Simulation summary

barium zirconium tantalum oxide Ba₈Zr₃Ta₄O₂₄ (Cmmm), ion: Cu, by: interstitial, directions: 1 by r2SCAN (on a learned potential's structures, which DFT didn't relax again where its forces were small, with any size correction from that potential's own relaxations) → migration barrier for interstitial Cu along the easiest path 3.82 eV
As2 Ca9 S6 (P-31m) by HSE06 → calculated least direct gap 1.54 eV, calculated band gap with spin-orbit coupling 1.06 eV